DFT results

When NbCoSi [#62] (after r2SCAN structural relaxation, unit cell with b < a < c) is calculated with r2SCAN + SOC, the Fermi velocity averaged over the Fermi surface is 2.38 ×10⁵ m/s.

We ran HSE06 hybrid DFT on PbNb₃S₆ [#193] (relaxed using the r2SCAN functional) and found that its Fermi velocity averaged over the Fermi surface is 4.40 ×10⁵ m/s.

When MAX-phase Ti₂AlN (relaxed using the r2SCAN functional) is calculated with DFT (PBEsol), the Fermi velocity averaged over the Fermi surface is 4.04 ×10⁵ m/s.

We ran HSE06 hybrid DFT on perovskite Ti₃AlC (relaxed using the r2SCAN functional) (remark: the lattice has imaginary phonons at 295 K in one or more functionals) and found that its Fermi velocity averaged over the Fermi surface is 4.22 ×10⁵ m/s.

We ran r2SCAN + SOC on CaCu₂Sn₂ [#12] (r2SCAN-optimized geometry with lattice parameters b < c < a) and found that its Fermi velocity averaged over the Fermi surface is 8.32 ×10⁵ m/s.

When CaRh2B2 [Fddd] (r2SCAN structure, axes a < b < c) is calculated with LAK, the Fermi velocity averaged over the Fermi surface is 4.81 ×10⁵ m/s.

We ran r2SCAN meta-GGA on Ta2Be17 [R-3m] (r2SCAN structure) and found that its Fermi velocity averaged over the Fermi surface is 6.39 ×10⁵ m/s.

When L10 PtZn [#123] (relaxed using the r2SCAN functional) is calculated with DFT (PBEsol), the Fermi velocity averaged over the Fermi surface is 12.0 ×10⁵ m/s.